DFT results

[r2SCAN+rVV10 with HSE06 band edges] 3R-MoTe₂, Te antisite on the Mo site (TeMo) (remark: further charges may be stable): acceptor level (0/-1) above E_v = 0.58 eV, acceptor level (0/-1) below E_c = 0.67 eV, double acceptor level (-1/-2) above E_v = 1.08 eV, double acceptor level (-1/-2) below E_c = 0.17 eV
[r2SCAN with HSE06 band edges] baddeleyite TiO₂, N-for-O substitution (NO), site multiplicity 4, Wyckoff letter e, coordinates 0.05 0.74 0.54 (remark: further charges may be stable): emission linewidth at 300 K for electron capture by the 0 charge state = 0.63 eV